First-principles data

Cr_Ga at the As core of the perfect 60° dislocation in GaAs (F4̄3m) (Burgers vector 1/2⟨110⟩, line along ⟨110⟩, glide plane (111), core structure: glide set, with a 5/7 ring and a single period, one defect per 16.0 Å of line) was studied in HSE06 on r2SCAN geometries (remark: not checked against measurements), where its equilibrium charge state q at the dislocation core for E_F = E_VBM + E_g/2 equals 0.00 e, its most stable charge state in the bulk with the Fermi level at mid-gap equals -1 e, its ε(0/-1) − E_VBM,bulk at the core equals 0.80 eV, its Fermi level above the bulk VBM at which the defect in the bulk changes between charge states +1 and 0 equals 0.09 eV and its Fermi level above the bulk VBM at which the defect in the bulk changes between charge states 0 and -1 equals 0.62 eV.

Within HSE06 on r2SCAN geometries, N interstitial at the perfect screw dislocation in Ge (Fd3̄m) (Burgers vector 1/2⟨110⟩, line along ⟨110⟩, core structure: glide set, reconstructed with a double period, one defect per 16.1 Å of line) (remark: not checked against measurements; an electronic state is unsure) is found to have an equilibrium charge state q at the dislocation core for E_F = E_VBM + 48% of E_g of -1 e, a most stable charge state in the bulk with the Fermi level 48% of the way up the gap of -1 e, an ε(0/-1) − E_VBM,bulk at the core of 0.23 eV and a Fermi level above the bulk VBM at which the defect in the bulk changes between charge states +1 and -1 of 0.34 eV.

Al on Si's site at the C core of the 30° Shockley partial in SiC (F-43m) (Burgers vector 1/6⟨112⟩, line along ⟨110⟩, glide plane (111), core structure: glide set, with its core atoms paired along the line, one defect per 12.3 Å of line) was studied in HSE06 on r2SCAN geometries (remark: not checked against measurements), where its equilibrium charge state q at the dislocation core for E_F = E_VBM + E_g/2 equals -1 e and its most stable charge state in the bulk with the Fermi level at mid-gap equals -1 e.

an Ta atom inserted into amorphous Si₂N₂O (E_F halfway between the valence and conduction band edges) was studied in PBEsol on r2SCAN geometries (remark: not checked against measurements; a learned potential made the glass; the guest binds to a flaw of the glass in some cells; this method may prefer other sites), where its energetically favored charge state equals 1 e.

O substituting for S at the Zn core of a 30° Shockley partial in ZnS (F4̄3m) (Burgers vector 1/6⟨112⟩, line along ⟨110⟩, glide plane (111), core structure: glide set, unreconstructed, one defect per 15.2 Å of line) was studied in HSE06 on r2SCAN geometries (remark: not checked against measurements), where its equilibrium charge state q at the dislocation core for E_F = E_VBM + E_g/2 equals 0.00 e, its most stable charge state in the bulk with the Fermi level at mid-gap equals 0.00 e and its ε(0/-2) − E_VBM,bulk at the core equals 2.34 eV.

an extra Mn atom in OSG (SiCOH) with a methyl group on every Si (E_F halfway between the valence and conduction band edges) was studied in PBEsol on r2SCAN geometries (remark: not checked against measurements; the glass is a bond-switching model; a higher charge may be more stable; no lower charge was tried), where its energetically favored charge state equals 0.00 e.

an Ge atom inserted into amorphous Ta₃N₅ (E_F halfway between the valence and conduction band edges) was studied in PBEsol on r2SCAN geometries (remark: not checked against measurements; a learned potential made the glass), where its energetically favored charge state equals 4 e.

Within HSE06 on r2SCAN geometries, sodium on the zinc site at the undissociated screw dislocation in ZnSe (F4̄3m) (Burgers vector 1/2⟨110⟩, line along ⟨110⟩, lowest-energy core found, one defect per 16.0 Å of dislocation line) (remark: not checked against measurements) is found to have an equilibrium charge state q at the dislocation core for E_F = E_VBM + E_g/2 of -1 e, a most stable charge state in the bulk with the Fermi level at mid-gap of -1 e and an ε(+1/-1) − E_VBM,bulk at the core of 0.72 eV.

Within r²SCAN, an Rh atom inserted into amorphous Sc₂O₃ (E_F halfway between the valence and conduction band edges) (remark: not checked against measurements; a learned potential made the glass) is found to have an energetically favored charge state of 1 e.

an extra Rh atom in phosphosilicate glass with one P to eight Si (E_F halfway between the valence and conduction band edges) was studied in HSE06 on r2SCAN geometries (remark: not checked against measurements; the glass is a bond-switching model), where its energetically favored charge state equals 1 e.

an Ca atom inserted into amorphous ZrO₂ (E_F halfway between the valence and conduction band edges) was studied in HSE06 on r2SCAN geometries (remark: not checked against measurements; a learned potential made the glass), where its energetically favored charge state equals 2 e.

an extra Co atom in silicon-rich hydrogenated amorphous silicon nitride (SiN:H) with 13% H (Fermi level at mid-gap) was studied in PBEsol on r2SCAN geometries (remark: not checked against measurements; the glass is a bond-switching model; no lower charge was tried; this method may prefer other sites), where its energetically favored charge state equals -1 e.